DFT results

| formula | system | method | remark | vacuum work function [eV] |
|---|---|---|---|---|
| zirconium telluride (ZrTe2) | 2D sheet, +0.5% uniaxial strain along a shortest lattice vector | DFT-PBEsol | - | 4.93 |
| manganese gallium aluminum sulfide (MnGaAlS4) | 2D sheet | DFT-PBEsol | not the ground state; doubtful | 3.71 |
| titanium vanadium lead sulfide (TiVPbS6) | 2D sheet | revPBE | - | 5.87 |
| manganese iron bromide (MnFeBr4) | 2D sheet | DFT-r2SCAN | - | 5.16 |
| Pt3Se4Te2 | 2D sheet, -1% biaxial strain in its plane | DFT-PBE | doubtful | 4.67 |
| molybdenum vanadium sulfide (MoVS4) | 2D sheet | RPBE | - | 5.38 |
| titanium tin tantalum sulfide (TiSnTaS6) | 2D sheet | DFT-r2SCAN | doubtful | 5.72 |
| molybdenum tantalum sulfide (MoTaS4) | 2D sheet | DFT-PBEsol | - | 5.98 |
| LaI2 | sheet, +0.8% biaxial strain in its plane | PW91 | - | 3.99 |
| ordered NbS1.5Se0.5 | 2D sheet, on the lattice of Mo2S3Se | DFT-r2SCAN | doubtful | 5.95 |
| Nb3WS4Se4 | 2D sheet, +2% uniaxial strain in its plane, at right angles to a shortest lattice vector | WC | doubtful | 5.61 |
| Sr2CuO2I2 | 2D sheet, -0.5% biaxial strain in its plane | PBE+D3(BJ) | - | 5.96 |
| TaSnS4 | sheet | DFT-PBEsol | - | 6.00 |
| NbOS | sheet, -2.4% biaxial strain in its plane | DFT-PBEsol | doubtful | 5.91 |
| Mo3ReS8 | sheet | DFT-PBE | - | 4.25 |
| VOBr | 2D sheet | revPBE | - | 4.93 |